Computed values

- hexagonal Al5Ga (P-6m2, no. 187), Sn replacing Ga, site fraction 1/4: r²SCAN+D3(BJ) substitution energy E_sub 0.80 eV
- cubic In2Ca6O (Fm-3m, no. 225), S replacing O, site fraction 1/4: r2SCAN meta-GGA (remark: doubtful) density of states N(E) averaged over approximately E_F ± 0.4 eV 0.665 states/eV per atom
- tetragonal PdLa2N2 (I4/mmm, no. 139): SevenNet-l3i5 (machine-learned potential) average volume per atom 18.3 Å³/atom
- orthorhombic CoPuC2 (Amm2, no. 38): rVV10 density of states N(E) averaged over approximately E_F ± 0.2 eV 1.461 states/eV per atom, average band velocity magnitude at E_F 0.894 10⁵ m/s, spin polarisation near the Fermi level 89.30 %, max. atomic spin moment m_s 4.542 Bohr magnetons
- tetragonal CuAgCo2 (I4/mmm, no. 139), Pd replacing Cu, site fraction 1/9: r2SCAN meta-GGA density of states N(E) averaged over approximately E_F ± 0.4 eV 0.613 states/eV per atom, spin polarisation near the Fermi level -57.98 %, total spin magnetic moment of the cell 33.47 Bohr magnetons, max. atomic spin moment m_s 1.967 Bohr magnetons
- rhombohedral V2MgCa2O8 (R-3m, no. 166): r2SCAN meta-GGA average volume per atom 12.5 Å³/atom
- InTeS (Cmcm), (100) surface, 7.8 Å film: mBEEF (remark: doubtful: it includes the strain energy of another functional's geometry) specific surface energy 0.51 J m-2
- rhombohedral Zn4AgAu3 (11-20) surface (R-3m, no. 166), 6.6 Å thick: HSE06 hybrid DFT (remark: doubtful: it includes the strain energy of another functional's geometry) specific surface energy 0.84 J m-2